First-principles data

DFT-PBEsol predicts that BaCuO₃Sr [Imm2] has a cell parameter a of 3.661 Å, a cell length b of 4.028 Å, a c-axis length of 12.74 Å, a volumetric mass density of 5.946 g/cm^3 and a mean nearest-neighbour (NN) spacing of 2.150 Å.
PET-OMat-S (machine-learned potential) gives Al3GaN4 [Pm-3m] (at 8 GPa) a lowest zone-centre optic mode frequency (negative when imaginary) of 216.3 cm-1.
DFT-PBEsol gives GaN₂Sc [P3m1] a volume of 12.8 Å³/atom.
GW (G₀W₀@PBE) gives MgPbO3 [R3c] a theoretical Eg^dir of 1.600 eV.
SevenNet-0 (machine-learned potential) gives Sn2GeSi4 [R3m] a lowest zone-centre optic mode frequency (negative when imaginary) of 19.59 cm-1.
PBE+U predicts that Mn4Co3O8 [C2/m] has a magnetic moment of 0.33 μB/atom.
DFT-PBEsol gives RuSSb [P2₁/c] (-0.75% [010] uniaxial strain) a direction-averaged hole mass mh (harmonic mean) of 0.592 m_e, a strain energy of 0.972 meV atom⁻¹ and a uniaxial stress (tension positive) of -2.212 GPa.
DFT (LDA) gives HfN₂W [P-6m2] (at 2 GPa) a mean density of states in a window of roughly ±0.2 eV centred on EF of 0.245 states/eV per atom and an average electron speed at the Fermi level of 2.875 10⁵ m/s.
HSE06@PBE predicts that CsTaS3 [P63mc] (+2% biaxial strain in the (0001) plane, other dimensions held) has a theoretical Eg^dir of 1.351 eV.
DFT-PBEsol gives SbTe [Fm-3m] a volumetric mass density of 6.826 g/cm^3, a mean nearest-neighbour (NN) spacing of 3.119 Å, a cell parameter a of 6.237 Å and a min. NN distance for Sb of 3.119 Å.
DFT-PBE gives Ag₂BaTe₄Zr [Cmm2] (at 4 GPa) a direction-averaged hole mass mh (harmonic mean) of 0.457 m_e.
RPBE+D3 gives GeO₄Si [P2₁] (-0.8% [001] uniaxial strain) a direction-averaged hole mass mh (harmonic mean) of 2.678 m_e.